First-principles data

| Formula | Symmetry | Case | Theory | Calculated smallest valence-to-conduction band gap at the same k-point [eV] | measured |
|---|---|---|---|---|---|
| Ca2HfZrO6 | Fm-3m, #225 | - | DFT-PBE | 3.474 | - |
| AlN | - | - | HSEsol | 5.336 | band gap 6.2 eV (2H, direct) |
| Nb2O5 | P21/m | -2.4% uniaxial strain along [100] | HSE06@PBE | 4.778 | unstrained Nb2O5 (orthorhombic, Pbam): band gap 3.5 eV |
| K3LiZn2S4 | Imm2, #44 | pressure: 5 GPa | DFT-PBEsol | 1.565 | - |